Simulation summary

Compound & Symmetry & Case & Theory & Result & lab value \\
\hline
Ta₃Se₂ & I4/mmm & - & vdW-DF-cx & formation energy from the elements -0.52 eV atom⁻¹ & - \\
HfZrAs & Pnma & - & r2SCAN meta-GGA & mass per unit volume 9.76 g/cc; energy above the convex hull of competing phases 16 meV/atom; E_coh per atom 5.95 eV atom⁻¹; electronic DOS g(EF) 0.68 per eV per atom & - \\
Ba₈LuCr₇F₄₀ & P1 & - & r²SCAN+U & shear modulus G 22 GPa; Young's modulus (Y) 56 GPa & - \\
InGaN2 & Pmc21 & (010) surface & r2SCAN meta-GGA & E_surf 1.64 J m-2 & - \\
CaZn(CO3)2 & R-3 & - & r²SCAN+rVV10 & mass per unit volume 3.54 g/cc; energy above the convex hull of competing phases 6 meV/atom; E_coh per atom 5.69 eV atom⁻¹ & density = 3.445 g/cm³ (minrecordite, calculated from measured cell, X-ray density) \\
MgZn₂S₃ & Cmc2₁ & K at an interstitial site (Kᵢ) & r²SCAN, against HSE06's band edges & depth of the donor charge transition level from the CBM 0.19 eV; ionization energy of the deepest defect level, measured from the nearer band edge 0.19 eV & - \\
Sc₈CoCu₂ & C2/m & - & r2SCAN meta-GGA & mass per unit volume 4.12 g/cc; energy above the convex hull of competing phases 2 meV/atom; E_coh per atom 4.23 eV atom⁻¹; electronic DOS g(EF) 0.53 per eV per atom & - \\
(100) spinel ZnFe₂O₄ surface & Fd3̄m & - & r2SCAN meta-GGA & work function 4.80 eV & - \\